First-principles data

crystal & space group & case & theory & remark & result \\
\hline
the reaction Ir(hfac)(CO)2* + O* → Ir(CF3C(O)CC(CF3)O)(CO)2* + OH* on Ir(111) precovered with 5.0 O per nm² & - & 1.61 nm² cell, hfac: hexafluoroacetylacetonate & optB88-vdW//rev-vdW-DF2 & the same calculation in rev-vdW-DF2 missed its lab check on clean surfaces' barriers; the clean surface's cell may differ in width & ΔΔE_TS (covered − clean, each vs. gas phase) 1.11 eV \\
GaSb & - & H in an interstitial position (Hᵢ), charge +1 & DFT-PBEsol & its small supercell probably lowers the symmetry & nearest-neighbor H–Sb distance 1.78 angstrom; nearest-neighbor H–Ga distance 1.80 angstrom; interatomic distance r between H and its 2nd–4th closest Sb atoms 3.41 angstrom; interatomic distance r between H and its 2nd–4th closest Ga atoms 3.47 angstrom \\
W_Hf near the interface of monolayer WSe₂ capped with amorphous HfO₂ & - & 1.8 Å into the amorphous HfO2 from interface 1, at a site bonded to 5 O & HISS & one site in one model; includes a wider rearrangement of the stack; the same calculation in HSE06 missed its lab check & E(+2/+1) − E_v, 1L-WSe₂ 0.27 eV; E(+1/0) − E_v, 1L-WSe₂ 1.39 eV \\
anatase TiO₂ co-doped with 1 La and 1 V on Ti sites per 16 formula units & - & lowest arrangement found, stress-free & DFT-PBEsol & the same calculation in r2SCAN+rVV10 missed its lab check; the rutile cell is partly reconstructed; the rutile cell can't hold a distortion that may lower it; these methods wrongly put other TiO2 phases below rutile & ΔE vs. rutile -58.0 meV per formula unit \\
Si-C bond rupture in the SiF₃-CH₂OH model cluster by F⁻(aq), representing a pristine or plasma-processed low-k film & - & 3 further explicit waters, etchant at 1 mol/L, associative path & r²SCAN-D4/SMD//B3LYP-D4 & this method missed its lab check & ΔG‡ at 25 °C (maximum rise in G from the reactants or any prior minimum) 109.4 kJ/mol; log10 of the pseudo-first-order Eyring rate constant per bond in s⁻¹ at 25 °C and 1 mol/L etchant -6.4 \\
GaN & - & Mn incorporated on the Ga sublattice paired with S incorporated on the N sublattice (Mn_Ga–S_N), in its lowest form at each charge & hybrid DFT (HSE06) & the pair may not be bound; a doubtful electronic state; not checked against measurements & ΔE_f (q = +2, E_F = E_VBM) at a hydrostatic volume change ΔV/V_0 = -1.5% 226 meV; ΔE_form (-2% biaxial strain, (001) plane, q = +2, E_F at VBM) 512 meV; ΔE_form (+2% biaxial strain, (001) plane, q = +2, E_F at VBM) -419 meV; formation enthalpy change of the defect in charge state +2 with uniaxial loading along [100] to -1% strain, preferred orientation, Fermi energy at the valence-band edge 141 meV; formation enthalpy change of the defect in charge state +2 with uniaxial loading along [100] to +1% strain, preferred orientation, Fermi energy at the valence-band edge -74 meV \\
α-Al2O3 & R-3c & C on O's site next to Si on Al's site, charge +1, spin 1, about C1 symmetry, nucleus: Al with 5 O at 1.83 to 2.03 Å and 1 C at 2.14 Å, 2.14 Å from the atom with the most spin & hybrid DFT (HSE06) & the isotropic part lacks core polarization & isotropic ²⁷Al HFCC 16.5 MHz; axial part b of the aluminum-27 hyperfine interaction (A∥ = A_iso + 2b) 4.07 MHz \\
Sb in place of one Si atom 5.4 Å below the Sc-terminated ScSi(010) surface & - & axes c < a < b & BEEF-vdW on rescaled rev-vdW-DF2 geometries & the same calculation in rev-vdW-DF2 missed its lab check on pure metals; run without spin, though it may be magnetic & E_subst for Sb replacing Si, with μ(Sb) = E(SbH₃, gas) − (3/2)E(H₂, gas) and μ(Si) = E(solid Si) per atom -0.44 eV \\
ordinary Si–O bond near the interface between the SiO₂ film and Si₀.₅Ge₀.₅(001) strained to match Si & - & 0.6 Å into the Si0.5Ge0.5 from interface 1, total charge 0, reaction: Si-O + NH3 → Si-NH2 + H-O & HISS + transition-state theory with a kT/h prefactor & one path at one site in one model; the bonds that change differ from those named; not checked against measurements & log10 of the ZPE-corrected forward rate constant in s⁻¹ at 125 °C -7.3; log10 of the ZPE-corrected forward rate constant in s⁻¹ at 400 °C 1.2; log10 k_−1 (k_−1 in s⁻¹, reverse step, ZPE-corrected) at 125 °C 10.4; log10 k_−1 (k_−1 in s⁻¹, reverse step, ZPE-corrected) at 400 °C 11.7 \\
a-GaZnO (Ga:Zn = 1:5) & - & O atom (bonded to 4 Zn; 3.51 Å from the defect) at an O vacancy (charge +2; the missing O was bonded to 4 Zn; nearest metals Zn at 2.1 Å, Zn at 2.4 Å, Zn at 2.5 Å, Zn at 2.5 Å and Zn at 3.0 Å) & LAK on r²SCAN geometries & such values missed their lab check; a learned potential made the glass & ¹⁷O C_Q -1.19 MHz \\
zircon-type ZrSiO₄ & - & Pb incorporated on the Zr sublattice (Pb_Zr), with the pure elements as reservoirs & hybrid DFT (HSE06) & a hybrid suits this metal reservoir poorly; not checked against measurements & defect formation enthalpy with the Fermi energy at midgap 9.49 eV; energetically most favorable charge state, Fermi level halfway between VBM and CBM 0.00 e; formation energy (charge 0, Fermi level at VBM) 9.49 eV; formation energy (charge -1, Fermi level at VBM) 12.98 eV; formation energy (charge -2, Fermi level at VBM) 16.47 eV \\
Co on Zr's site in free-standing monolayer 1T-ZrS2 & - & - & hybrid DFT (HSE06) & a hybrid suits the metal reservoir poorly; not checked against measurements & formation energy when neutral (from hcp Co and hcp Zr) 5.42 eV \\
GaP & F4̄3m, no. 216 & struck Ga lattice atom, bonded to 4 P, 144-atom cell at 0 K, kicked along [-1 0.15 0.55], 46° from pointing at a bonded neighbour, on a line that passes 1.1 Å from the P atom 4.4 Å ahead & r²SCAN molecular dynamics & not checked against measurements; may depend on the cell's size, as an interstitial ended nearer an image of its vacancy & threshold displacement energy for any permanent damage 26.0 eV; displacement threshold T_d for generating any Frenkel pair 26.0 eV \\
SiH₂(OH)-SiH₃ + HF₂⁻ + NH₄⁺ (aqueous Si–Si cleavage, Si cluster model) & - & 3 further explicit waters, etchant at 1 mol/L, its parts already together, associative path & ωB97M-V/C-PCM//B3LYP-D4 & this method missed its lab check; the change with temperature is unreliable; rough, as its top isn't a saddle & base-10 logarithm of the per-bond Eyring rate in s⁻¹ at 80 °C and a pre-associated etchant concentration of 1 mol L⁻¹ -0.2 \\
gas-phase reaction SiF₄ + CH₃SH → SiF₃SCH₃ + HF & - & - & ωB97M-V//ωB97X-D3(BJ) & this method missed its lab check on activation energies & activation enthalpy at 298 K relative to the separated reactants on the singlet surface 149.4 kJ/mol \\
amorphous indium gallium zinc oxide with an atomic ratio of In:Ga:Zn = 3:2:1 & - & Ga atom (bonded to 4 O at 1.82 to 1.88 Å), defect-free, quenched sample 8 & HSE06 on r²SCAN geometries & such values missed their lab check; a learned potential made the glass; the sign means little, as η is near 1 & ⁷¹Ga NMR quadrupolar coupling parameter C_Q 15.3 MHz \\
initially bare MgO(100), after replacing 8.5 O per nm² by S & - & 1.41 nm² cell & RPBE//r²SCAN+rVV10 & a rebuilt layer, which a real surface needn't reach & change in the vacuum level from the unmodified surface, with potentials aligned deep in the slab 1.45 eV \\
the reaction CH3CH(CH3)OH* → CH3CH(CH2)OH* + H* on Mo(110) precovered with 10.7 F per nm² & - & 1.12 nm² cell & harmonic transition-state theory on r²SCAN+rVV10//rev-vdW-DF2 & the same calculation in rev-vdW-DF2 missed its lab check on clean surfaces' barriers; the layer has a lower arrangement that the search missed; the layer rearranges into a higher form than its reference, and a lower one may exist; any barrier to entering the layer is left out; may be too fast, as any rise to the separated fragments isn't counted & log10(reaction probability per collision from the gas) at 300 °C, site blocking by the layer ignored -1.9 \\
ZrI₂* on Al-terminated D0₂₃ (tI16) ZrAl₃(110) & - & - & rev-vdW-DF2 & this method missed its lab check & E_form (ref. Zr(s), HI(g), H₂(g)) -4.13 eV \\
neutral Si–Ge bond hydrolysis in Si(OH)F₂–GeH₃ (SiGe cluster model) in water & - & 3 further explicit waters, in pure water, associative path & ωB97M-V/SMD//B3LYP-D4 & this method missed its lab check; the change with temperature is unreliable; ωB97M-V's barriers for Ge and SiGe are far above those from measured etch rates & ΔG‡ at 80 °C (maximum rise in G from the reactants or any prior minimum) 78.5 kJ/mol; log10 of the pseudo-first-order Eyring rate constant per bond in s⁻¹ at 80 °C in pure water 1.3; ΔG‡ at 160 °C (maximum rise in G from the reactants or any prior minimum) 91.8 kJ/mol; log10 of the pseudo-first-order Eyring rate constant per bond in s⁻¹ at 160 °C in pure water 1.9 \\
the reaction NiCp(NO)* → Ni(cyclo[CCHCHCHCH])(NO)* + H* on Ni/Si-terminated NiSi(111) precovered with 2.6 H per nm² & - & 1.16 nm² cell & rev-vdW-DF2 & the layer rearranges into a higher form than its reference, and a lower one may exist & C-H bond length in the transition state (breaking bond) 1.57 angstrom; magnitude of the imaginary frequency at the transition state in the rigid-slab approximation 1239 cm-1; net Bader charge on the adsorbate in the activated complex -2.69 e; zero-point energy contribution to the forward activation barrier -0.21 eV \\
Si & Fd3̄m, no. 227 & Bi replacing Si at a full screw dislocation, Burgers vector 1/2⟨110⟩, line along ⟨110⟩, core structure: glide set, reconstructed with a double period, one defect per 15.4 Å of line & DFT (r2SCAN) & this method missed its lab check & binding energy to the dislocation (positive = attractive) at a Fermi level 0.21 eV above the VBM 0.41 eV; binding energy to the dislocation (positive = attractive) at a Fermi level 0.57 eV above the VBM 0.53 eV \\
Si₃N₄/GaN (polar faces) & - & N atom (bonded to 1 N at 1.64 Å, 2 Si at 1.78 to 1.82 Å and 1 Ga at 2.06 Å; 2.7 Å from the defect's centre; 1.3 Å into the amorphous Si3N4 from the interface at the Ga face (0001) of GaN) at an N dangling bond (backed by two Si and one Ga) (charge +1; 1.3 Å into the amorphous Si3N4 from the interface at the Ga face (0001) of GaN) in a stack & PBEsol ΔSCF on HSE06 geometries & atoms' shifts narrowly missed their lab check; one small model of the interface; includes a wider rearrangement of the stack; includes this model's interface dipole & N 1s XPS chemical shift relative to the average binding energy inside defect-free GaN 1.85 eV; N 1s core-level shift in the initial-state approximation, relative to the average for atoms inside the GaN in the absence of the defect 1.61 eV; final-state contribution to the N 1s binding-energy shift relative to the mean line inside defect-free GaN 0.24 eV \\
a-GaZnO (Ga:Zn = 1:2) & - & Zn atom (bonded to 4 O; 3.45 Å from the defect) at an O vacancy holding two H (charge +2; as one H on metal and a hydroxyl; the missing O was bonded to 4 Zn; nearest metals Zn at 1.8 Å, Zn at 1.9 Å, Zn at 2.1 Å, Zn at 2.4 Å and Zn at 3.4 Å) & DFT (r2SCAN) & such values missed their lab check; a learned potential made the glass & zinc-67 quadrupolar coupling C_Q 32.2 MHz; η_Q 0.43 \\
the reaction CH2CH* → CH2C* + H* on Al/Cu-terminated η2-CuAl(001) (axes b < c < a) & - & - & RPBE//rev-vdW-DF2 & not checked against measurements & ΔE_rxn (species adsorbed separately) 0.50 eV \\
Cl/Ge(100)-(2×1) with Cl-Ge-Ge-Cl dimers & - & etch step (*Ge)2(*GeCl)GeCl + H2O(g) → (*Ge)2GeCl(OH) + *GeHCl (H2O breaking the Ge-Ge dimer bond), 1.28 nm² cell & transition-state theory on r²SCAN+rVV10 & this method missed its lab check on barriers & log10 of the rate constant in s⁻¹ for reaction from the adsorbed state at 25 °C -10.2; log10 of the rate constant in s⁻¹ for reaction from the adsorbed state at 250 °C -0.7; log10 of the rate constant in s⁻¹ for reaction from the adsorbed state at 600 °C 4.3 \\
interstitial C at the coincidence interface of Si-terminated CoSi2(111) with N-terminated wurtzite AlN(000-1) & - & one solute atom per 1.10 nm², matched at 9:13 surface cells, rotated by 13.9°, AlN strained by 0.7% and 0.7% & DFT-PBEsol & the same calculation in r2SCAN missed its lab check; an idealized interface, with no sites tried inside the AlN; it's nearly two separate defects in one place; on the faces it's nearly two separate defects; the conductor would break within itself first & Rice-Wang change in work of separation per solute atom, solute on the CoSi₂ fracture surface (negative if embrittling) 0.43 eV \\
adsorbate-free Cu (111) facet & - & Cu atom (in C10H14CuO4; bonded to 2 O and C, and to 3 Cu of the surface) of the adsorbed product of the step Cu(acac)2 → Cu(acac)* + acac*, coverage 1.14 per nm² & r²SCAN+rVV10 & the product may have lower forms & min. Cu-O bond distance 2.06 angstrom; longest Cu-O bond distance 2.08 angstrom; bond distance R(Cu–C) 2.15 angstrom; shortest bond length Cu-Cu (to the surface) 2.38 Å; longest bond length Cu-Cu (to the surface) 2.54 Å; height relative to the topmost heavy atom of the surface before adsorption 1.9 angstrom \\
Pt(111) surface, no adsorbates or surface termination groups & - & reaction AlCl3 → AlCl2* + Cl* (dissociative adsorption), 1.07 nm² cell & RPBE//r²SCAN+rVV10 & not checked against measurements; its electronic state is in doubt & E_ads of the unreacted molecule (negative = bound) -0.53 eV; reaction energy with the separated reactants as the zero of energy, to the product -0.18 eV; reaction energy for the lowest-energy site found, from separated reactants to product -0.28 eV \\
GaAs & - & Rh in an interstitial position (Rhᵢ), net spin 2 μB at charge +1 and 1 μB at charge 0 & DFT (r2SCAN) & - & configuration coordinate displacement ΔQ for the +1/0 transition 4.15 amu^½ Å; largest single-atom relaxation between charge states +1 and 0 0.23 angstrom \\
Zn transport along the coincidence interface of Cu(111) with α-Al₂O₃(0001), Al-terminated & - & matched at 13:4 surface cells, rotated by 13.9°, Al2O3 strained by -4.2% and -4.2% & RPBE & the same calculation in r2SCAN missed its lab check; an idealized interface; metastable, as the host can rebuild around the defect; the cell's two interfaces act on each other across the thin layer & energy of the Zn_Cu–V_Cu pair relative to the most stable Zn state there 0.00 eV; energy of the Zn interstitial/interstitialcy relative to the lowest-energy Zn configuration there 0.67 eV \\
F-covered AlN(0001) (3 F per 4 topmost Al) & - & surface Al atom (bonded to 3 N, and to O of the adsorbate; 1.8 Å below the adsorbate-free surface's top heavy atom; Al-N 1.86 to 1.88 Å, Al-adsorbate O 1.93 Å) beside intact adsorbed acetylacetone (enol), coverage 1.00 per nm² & r²SCAN ΔSCF on r²SCAN+rVV10 geometries & its lab check passed, but had no case like this; the slab has an unscreened polarization field; the slab's own field lowers the top's lines by roughly 0.55 eV against the substrate's; a bond of the surface opens & Al 2p3/2 chemical shift referenced to the substrate's own Al 2p3/2 line 0.46 eV; ΔBE_initial(Al 2p3/2) vs. substrate peak 0.26 eV \\